Simulation summary

Within r2SCAN+rVV10, a C atom (bonded to H, O and 2 C) of gaseous isopropoxodimethylaluminium (AlMe2(OiPr)) (free gas-phase molecule) is found to have an internuclear distance of the carbon-hydrogen bond of 1.10 Å, an internuclear distance of the carbon-oxygen bond of 1.42 Å and a r(C-C) of 1.52 Å.

Within r2SCAN+rVV10, HBr on Mo(110) precovered with 0.5 ML O in threefold hollow sites, (2×1) cell (coverage 0.89 per nm², reacted: split into Br (on Mo) and H (on Mo), 1 Br-H bond opened) is found to have a Bader net charge of the original adsorbate of -0.85 e and a ΔWF on adsorption of 0.02 eV.

The etch step *AsH + HCl(g) → Cl (on 2 Ga) + *AsH-H (HCl splitting its H-Cl bond) on GaAs(100)-(2×2), ending in As dimers with one H each (1.28 nm² cell) was studied in rev-vdW-DF2//r2SCAN+rVV10 (remark: not checked against measurements), where its barrier height measured from the adsorbed state equals 0.78 eV, its relative energy of the transition state, with the separated reactants as zero equals 0.50 eV, its barrier height for the reverse reaction equals 1.19 eV and its effective barrier, defined as the largest rise from any state to a later state equals 0.78 eV.

A vacancy of Sr next to interstitial H in tetragonal SrTiO3 (I4/mcm) (charge 0, spin 1/2, about C1 symmetry, nucleus: O with 2 Ti at 2.06 to 2.09 Å and 2 Sr at 2.69 to 2.78 Å, with the most spin) was studied in r2SCAN on HSE06 geometries (remark: this charge is never the stable one; some of the distortion may be the host's own; in a test radical the isotropic part was over 25% off the all-electron value), where its isotropic ¹⁷O HFCC equals -76.0 MHz and its ¹⁷O axial hyperfine parameter b with A∥ = a + 2b equals -97.4 MHz.

Within transition-state theory on ωB97M-V//r2SCAN+rVV10, the reaction O-H* + SiH3Cl → O-SiH3* + HCl on SiOCH, modeled as methylated amorphous SiO2 with 2.8 Si-CH3 and 1.4 OH per nm² (surface cell area 1.45 nm², p = 10 Pa) (remark: r2SCAN+rVV10 missed its lab check on sticking probabilities; one patch of a glass that a learned potential made; the slab may have a lower form) is found to have a lg(r_net / s⁻¹) per site, competing pathways excluded, T = 150 °C of -7.5, a lg(r_net / s⁻¹) per site, competing pathways excluded, T = 250 °C of -5.9, a lg(r_net / s⁻¹) per site, competing pathways excluded, T = 350 °C of -4.9 and a lg(r_net / s⁻¹) per site, competing pathways excluded, T = 450 °C of -4.1.

the splitting of surface-bound CHNH into surface-bound CH and NH on the Si-terminated (210) face of TiSi (b shortest, a longest) was studied in rev-vdW-DF2, where its breaking C-N bond distance at the TS equals 1.82 Å, its abs(ν_imag) at the TS, rigid slab equals 495 cm^-1, its net atomic Bader charges summed over the adsorbate in the transition state equals -1.84 e and its ΔZPE‡ (forward) equals -0.10 eV.

Within ωB97X-D3(BJ), gaseous Zr(NMe2)3 (name: tris(dimethylamido)zirconium) is found to have a Zr partial atomic charge (Hirshfeld) of 0.47 e, a stockholder (Hirshfeld) charge on each dimethylamido ligand of -0.16 e, a Hirshfeld spin on Zr of 0.93 and a Hirshfeld spin population summed over the atoms of each NMe2 ligand of 0.03.

A C atom (bonded to 3 H and O) of intact adsorbed MeOH on clean monoclinic HfO2(001) surface (surface coverage 0.95 nm⁻²) was studied in HSE06 ΔSCF on r2SCAN+rVV10 geometries (remark: its lab check passed, but had no case like this; the surface is metastable, as it has a lower form; at best metastable, as a reacted form is lower), where its C 1s binding energy (referenced to the vacuum level of the adsorbate-free surface, calibrated to one measured line) equals 292.58 eV.

Within r2SCAN+rVV10, a short-circuited Mo(110)/Hf0.5Zr0.5O2(001)/Mo(110) capacitor with a polar Pca2_1 film (8 cation planes thick, ordered alloy, bcc Mo strained to fit the film, abrupt single-domain model, polarization counted from cubic fluorite, polarized from bottom to top, with one O vacancy between cation planes 3 and 4 from the bottom, on a site that is fourfold in the bulk, one per 79 Å², neutral cell, planes counted from the interface that the polarization points away from) (remark: not checked against measurements) is found to have a layer-resolved defect-induced band shift vs. E_F (cation layer 1) of 0.01 eV, a layer-resolved defect-induced band shift vs. E_F (cation layer 2) of 0.02 eV, a layer-resolved defect-induced band shift vs. E_F (cation layer 3) of 0.11 eV, a layer-resolved defect-induced band shift vs. E_F (cation layer 4) of 0.12 eV, a layer-resolved defect-induced band shift vs. E_F (cation layer 5) of 0.02 eV and a layer-resolved defect-induced band shift vs. E_F (cation layer 6) of 0.02 eV.

Within DLPNO-CCSD(T)/CBS//B3LYP-D4 plus ωB97M-V/SMD solvation, the aqueous cleavage of the Si-N bond of Si(NH2)3-NHSiH3 (a cluster model of silicon nitride) by acid hydrolysis with H3O⁺ (3 further explicit waters, etchant at 1 mol/L, associative path) (remark: this method missed its lab check; probably overstates the barrier, as another protonated group would leave first; another path, with a much lower barrier, may be taken instead; ωB97M-V's Si-N barriers are far below those from measured etch rates) is found to have an activation free energy at 25 °C (largest rise from the reactants or any earlier minimum) of 71.1 kJ mol⁻¹ and a common logarithm of the transition-state theory (TST) rate per bond per second in 1 molar etchant at 25 °C of 0.3.

Within CCSD(T)//ωB97X-D3(BJ), the gas-phase dissociative ionization e⁻ + RuI(CO)2 → RuI(CO) + CO⁺ + 2 e⁻ (remark: not checked against measurements; a ground state's spin is unsure) is found to have a thermochemical threshold at 0 K of 16.08 eV.

SiBr on (110)-oriented tetragonal MoSi2 with a mixed Mo/Si terminating layer was studied in rev-vdW-DF2 (remark: some starts fell apart, so it may be short-lived), where its shortest bond from adsorbate Si to surface Si equals 2.32 Å, its closest Si(ads)–Mo(surf) contact equals 2.97 Å, its closest Br(ads)–Mo(surf) contact equals 2.67 Å and its intra-adsorbate Si–Br bond length equals 2.57 Å.

An O atom (bonded to 2 Si at 1.61 to 1.67 Å with an angle of 137°; 3.3 Å from the defect's centre; 0.4 Å into the amorphous SiO2 from the interface) at a Si dangling bond (backed by three Si, a centre of the Pb family) (charge -1; 0.6 Å into the Si from the interface) in a stack of SiO2 layer on the (110) surface of silicon was studied in PBEsol ΔSCF on HSE06 geometries (remark: atoms' shifts narrowly missed their lab check; one small model of the interface), where its O 1s core-level shift with respect to the mean binding energy in the interior of a-SiO2 without the defect equals -1.49 eV, its O 1s ΔBE (initial-state part, ref. mean BE inside a-SiO2 without the defect) equals -0.45 eV and its screening contribution to the O 1s binding-energy shift with respect to the average inside the a-SiO2 without the defect equals -1.04 eV.

the step with initial state cyclo[C(C)CCHCHCH]* and final state CCHCHCHCC* on Ir (111) was studied in optB88-vdW//rev-vdW-DF2 (remark: the same calculation in rev-vdW-DF2 missed its lab check), where its transition-state energy relative to the adsorbed reactant equals 0.93 eV.

Within DD-PBE0, a single H trapped at an O vacancy in amorphous In–Zn–O with an In:Zn cation ratio of 1:1 (remark: a learned potential made the glass; not checked against measurements; leaves out sites that trap nothing; some of its traps are shallow in r2SCAN, and may ionise in a larger cell) is found to have a std. dev. of the charge-state transition level ε(+1/-1) over sites of 0.36 eV and a standard deviation of the (+1/-1) charge transition level over sites, after any downhill hop in each charge state of 0.25 eV.

Within one-shot HSE06 on r2SCAN+rVV10 orbitals and geometries, an isolated TiO2(001) slab of 6 cation layers cleaved from bulk anatase (I41/amd) (2×2 cell of area 57 Å², 3 O on each side replaced one-for-one with NH) (remark: not checked against measurements) is found to have a surface formation energy (mean of both faces, relative to the crystal and free NH3 and H2O at 0 K) of 1.75 J/m² and an E_sub per O replaced by NH (referenced to the clean slab, NH3 consumed, H2O formed, negative if favored) of 0.788 eV.

Within r2SCAN+rVV10, Al4/Rh(111) (unreacted with the surface) (remark: this method missed its lab check; a larger cell may hold a lower, longer shape; the program warned about an electronic state; the slab's magnetism may be an artefact) is found to have an energy of the heaped or upright form less the flat-lying form of 1.84 eV.

hexagonal LaPdAs (P6_3/mmc, hexagonal) (geometry optimized at the r²SCAN level) was studied in PBEsol + Boltzmann transport with a constant mean free path (remark: the same calculation in r2SCAN missed its lab check; the mean Hall coefficient's sign depends on the scattering that is assumed; so anisotropic that a polycrystal's value can lie far from the mean), where its low-field ordinary Hall constant at 295 K for a field applied along the a direction (positive if hole-like) equals -1.87 ×10⁻¹⁰ m³/C, its weak-field ordinary Hall constant at 295 K for a c-axis field (positive if hole-like) equals -18.8 ×10⁻¹⁰ m³/C and its ordinary Hall effect (OHE) coefficient averaged over orientations at 295 K (weak field, negative for electrons) equals -7.50 ×10⁻¹⁰ m³/C.

Within r2SCAN+rVV10//rev-vdW-DF2, solid Rh(acac)(C2H4)2 (molecular crystal in the Pnma structure, primitive cell containing 4 formula units) (remark: the same calculation in rev-vdW-DF2 missed its lab check on differences between like compounds; melting and decomposition are ignored) is found to have a base-10 logarithm of the vapor pressure in Pa at 25 °C of -2.5, a base-10 logarithm of the vapor pressure in Pa at 50 °C of -1.1, a base-10 logarithm of the vapor pressure in Pa at 100 °C of 1.2, a base-10 logarithm of the vapor pressure in Pa at 150 °C of 2.9 and a sublimation temperature at 1 Torr vapor pressure of 399 K.

Within rev-vdW-DF2, atomic H on CH3-precovered Ru(0001) (5.9 CH3/nm²) (1.02 nm² surface supercell) (remark: this method missed its lab check on clean surfaces) is found to have an E_form (ref. H2(g)) of -0.55 eV and a change in E_ads with respect to the pristine surface (positive = less strongly bound) of 0.07 eV.

The reaction Si-O + H2O → Si-OH + H-O of one molecule with one Si-O bond in BPSG dielectric containing three boron and two phosphorus atoms per 14 silicon atoms (represented by Si28B6P4O75) (one bond selected for low E_TS, r = 1.62 Å, CN(attacked Si) = 4 O, CN(leaving O) = 2 Si, θ(Si–O–Si) = 144°) was studied in r2SCAN+rVV10 (remark: this method missed its lab check on reaction energies; the glass is a bond-switching model), where its overall reaction energy from the free gas molecule and guest-free glass to the product (negative if downhill) equals -0.46 eV.

Within r2SCAN + Boltzmann transport with a constant mean free path, cubic Laves phase Al2Lu (geometry optimized at the r²SCAN level) (remark: this method missed its lab check) is found to have an ordinary low-field Hall coefficient R_H at 295 K (negative for electrons) of 2.93 ×10⁻¹⁰ m³/C.

Within ωB97M-V/SMD//B3LYP-D4, the aqueous cleavage of the Si-Ge bond of SiH2(OH)-Ge(SiH3)3 (a cluster model of SiGe) by HF (3 further explicit waters, etchant at 1 mol/L, associative path) (remark: this method missed its lab check) is found to have a G(reactant complex) − G(separated reactants) at 25 °C of 20.7 kJ mol⁻¹, a ΔG_TS1 vs. isolated reactants (Si–F bond making plus 2 H transfers, T = 25 °C) of 53.2 kJ mol⁻¹, a G_rel of the 1st intermediate (adduct, T = 25 °C, referenced to separated reactants) of 45.0 kJ mol⁻¹, a relative Gibbs energy ΔG of INT2 (bond cleaved, incoming group bound to the central atom, 25 °C, separated reactants as zero) of 27.9 kJ mol⁻¹, a Gibbs energy ΔG of transition state 3 (hydrogen transfer step) with respect to infinitely separated reactants at 25 °C of 28.3 kJ mol⁻¹ and a ΔG of the product complex vs. separated reactants (25 °C) of -72.7 kJ mol⁻¹.

Cu at the coincidence interface of Ru(0001) with Ti(0001) (one solute atom per 1.01 nm², matched at 16:13 surface cells, rotated by 13.9°, Ti strained by 2.2% and 2.2%) was studied in r2SCAN (remark: this method missed its lab check; an idealized interface, with no sites tried inside the Ti; the conductor would break within itself first), where its Δ(2γ_int) per solute atom in the Rice-Wang model, solute on the Ti fracture surface (negative = embrittling) equals 0.03 eV and its change in work of separation per unit area (solute on the Ti fracture surface) equals 0.00 J/m².

A Ga atom (neighbours O at 1.84, 1.94, 1.95 and 1.97 Å; nearest metal Ga at 2.68 Å; 1.86 Å from the defect) at an O vacancy (charge +1; the missing O was bonded to 3 Ga; nearest metals Ga at 1.6 Å, Ga at 1.9 Å, Ga at 2.2 Å, In at 3.2 Å and Ga at 3.7 Å) in a-InGaO (In:Ga = 1:2) was studied in HSE06 on r2SCAN geometries (remark: not checked against measurements; a learned potential made the glass; this method's Ga and In couplings were 30 to 70% too small in two measured radicals; the isotropic part lacks core polarization; this form is never the stable one in HSE06), where its isotropic ⁶⁹Ga hyperfine interaction A_iso equals 711 MHz, its ⁶⁹Ga principal hyperfine coupling (smallest in magnitude) equals 672 MHz, its intermediate-magnitude principal value of the ⁶⁹Ga hyperfine tensor equals 673 MHz and its gallium-69 principal hyperfine parameter A of largest magnitude equals 788 MHz.

the reaction IrCp(CO)2* → IrCp(CO)* + CO* on Si-terminated IrSi(011) (axes b < a < c) was studied in harmonic transition-state theory on rev-vdW-DF2 (remark: this method missed its lab check on barriers), where its decadic logarithm of the forward rate coefficient in s⁻¹ at 200 °C equals 11.5, its decadic logarithm of the forward rate coefficient in s⁻¹ at 300 °C equals 11.9, its decadic logarithm of the forward rate coefficient in s⁻¹ at 400 °C equals 12.1, its log10 of the reverse rate constant in s⁻¹ at 300 °C, per site at unit coverages equals 8.8 and its log10 of the reaction probability per incident gas molecule at 300 °C equals 0.0.

Zn/Ta co-substituted wurtzite GaN with cation-site fractions of 33.3% Zn and 16.7% Ta (zero external stress, random alloy modelled by one Ga24Zn16Ta8N48 SQS, no domain walls) was studied in LDA (remark: not checked against measurements), where its e33 equals 1.63 C/m², its e31 equals -0.47 C/m², its e15 equals -0.20 C/m² and its effective piezoelectric stress coefficient e31,f of a clamped film equals -1.19 C/m².

Within r2SCAN, a Ga atom (neighbours O at 1.86, 1.87, 1.92, 1.92 and 2.23 Å; nearest metal Ga at 2.99 Å; 4.56 Å from the defect) at an O vacancy (charge +1; the missing O was bonded to 3 Ga; nearest metals Ga at 1.9 Å, Ga at 2.2 Å, Ga at 2.3 Å, Ga at 3.3 Å and Ga at 3.4 Å) in glassy Ga2O3 (remark: a learned potential made the glass; this form is never the stable one in HSE06) is found to have a N_s↑ − N_s↓ in the atom's PAW sphere of 0.001 electrons, a p-projected spin density integrated over the atomic PAW sphere of 0.000 electrons and a d-orbital spin population in the atom's PAW sphere of 0.000 electrons.

Within optB88-vdW//rev-vdW-DF2, SiI4 adsorbate on Mo3Si(110), Si-terminated (remark: the same calculation in rev-vdW-DF2 missed its lab check on binding energies; some starts fell apart, so it may be short-lived) is found to have a harmonic ΔG_ads at 200 °C, 10 Pa of -1.21 eV, a harmonic ΔG_ads at 300 °C, 10 Pa of -0.94 eV and a harmonic ΔG_ads at 400 °C, 10 Pa of -0.68 eV.

splitting of chemisorbed CH3CH2CHC into adsorbed CH3CHCHC and a hydrogen adatom on Al-terminated RuAl(100) was studied in harmonic transition-state theory on RPBE//rev-vdW-DF2, where its decadic logarithm of the forward rate coefficient in s⁻¹ at 200 °C equals 3.5, its decadic logarithm of the forward rate coefficient in s⁻¹ at 300 °C equals 5.1, its decadic logarithm of the forward rate coefficient in s⁻¹ at 400 °C equals 6.2 and its log10 of the reverse rate constant in s⁻¹ at 300 °C, per site at unit coverages equals 4.8.

Within rev-vdW-DF2//r2SCAN+rVV10, the W(CO)6/amorphous InGaZnO4 adsorption system with a bare substrate (associative (non-dissociative) adsorption at 0.86 nm⁻²) (remark: not checked against measurements; one small patch, and a learned potential made the glass; a bond of the surface opens) is found to have an energy of adsorption, negative when adsorption is favorable of -0.88 eV.

Within r2SCAN+rVV10, initially bare β-Si3N4(10-10), after replacing 2.3 N per nm² by 3 Cl each (1.32 nm² cell) (remark: a rebuilt layer, which a real surface needn't reach) is found to have a mean QTAIM (Bader) atomic charge of added Cl bonded to 1 Si of -0.78 e and an average Cl–Si distance for added Cl with 1 bonded Si neighbours of 2.035 Å.